gas-phase dissociation AlMe2(NHMe)⁺ → AlMe2⁺ + NHMe / ωB97M-V//ωB97X-D3(BJ) (remark: not checked against measurements) / ΔE of dissociation at 0 K: 2.21 eV
rock-salt TiN (space group Fm-3m), Al on Ti's site / GGA-PBEsol (remark: not checked against measurements) / relaxation volume: -1.6 Å^3 / dE_f/dε for biaxial strain in the (001) plane, tension positive: 47 meV/% / strain coefficient of the formation energy for uniaxial stress along [100], tension positive: 19 meV/%
reaction Ru(EtCp)* + O* → Ru(cyclo[C(CH2CH2)CHCHCHCH])* + OH* on Ru(10-11) / rev-vdW-DF2 (remark: this method puts whole depositions too far uphill) / ΔEr (each adsorbed species calculated separately): 0.35 eV
a-InGaZnO (In:Ga:Zn = 1:3:6), O atom (neighbours Zn at 2.01 Å (which has 4 O), Zn at 2.08 Å (5 O), Zn at 2.11 Å (4 O), In at 2.23 Å (6 O)), quenched structure 2, no defects, broadening of 1 eV, energy axis shifted so the ZnO peak matches experiment / LAK with a full core hole on r²SCAN geometries (remark: not checked against measurements; a learned potential made the glass) / oxygen K-edge photoabsorption cross section at peak 1 of 2: 1.09 Mb / absolute height of the 2nd of 2 peaks in the oxygen K-edge absorption spectrum: 0.76 Mb
water molecule taken up intact or as two OH groups by a loosely packed amorphous InGaZnO₄ network of density 4.75 g/cm³, at a site beside a void where it rests at charge 0 as two hydroxyls, with O bonded to Zn at 2.00 Å, In at 2.30 Å, In at 2.51 Å, and O bonded to Zn at 2.01 Å, In at 2.19 Å / HISS (remark: a learned potential made the glass; not checked against measurements, and a related check on crystals missed; one site in one model) / reaction energy for dissociation of the molecule into two hydroxyls: -0.11 eV
amorphous SiO2 with 4.1 OH per nm², reaction Mo(MeCp)(CO)2(NO) → Mo(MeCp)(CO)(NO)* + CO (Mo(MeCp)(CO)2(NO) = dicarbonyl(methylcyclopentadienyl)(nitrosyl)molybdenum), 1.45 nm² cell / r²SCAN+rVV10 (remark: this method missed its lab check on barriers; a lower path may exist; one patch of a glass that a learned potential made; the slab has a lower form) / ΔE‡ (from the adsorbed state): 1.97 eV / saddle-point energy relative to the isolated reactants: 0.80 eV
shorted PbTiO₃-based FeCAP (P4mm phase, (001) orientation) with Pt(001) electrodes, ferroelectric thickness 17 cation layers, PbO terminal planes, -1% strain along both in-plane axes, fcc platinum contacts strained to match the film, ideally abrupt interfaces, one domain / PBEsol on r²SCAN+rVV10 geometries (remark: the same calculation in r2SCAN+rVV10 missed its lab check; includes any change in the interface's bonding) / change in the interfacial barrier EC − EF on ferroelectric switching (P away from minus toward the electrode): 0.38 eV
breakdown of CH₂CNC already adsorbed on Co/Si-terminated CoSi(100) into CH₂C* and CN* / r²SCAN+rVV10//rev-vdW-DF2 (remark: the same calculation in rev-vdW-DF2 missed its lab check; the slab's lower magnetic state isn't used) / barrier height from the adsorbed reactant to the transition state: 1.13 eV